Q: What does rev-vdW-DF2//r2SCAN+rVV10 give for the reaction O-Hf(NEtMe)3* + NH3 → O-Hf(NH2)(NEtMe)2* + HNEtMe (co-reactant's ligand exchange; following O-H* + Hf(NEtMe)4 → O-Hf(NEtMe)3* + HNEtMe; the grafted Hf is bonded to one O and one OH of the surface) on hydroxylated (101) surface of α-cristobalite SiO2, 4.9 OH nm⁻², all single silanols (1.63 nm² cell) (remark: not checked against measurements; includes a rearrangement after desorption; other bonds change too)?
A: The E_des of the gaseous product is -1.04 eV.